Calculated properties

Al₃GaIn₂P₆ (Cm, monoclinic) was studied in PW91 (remark: doubtful: it includes the strain energy of another functional's geometry), where its energy of mixing from GaAlP2 and InAlP2 in the R3m structure equals -0.744 meV/atom.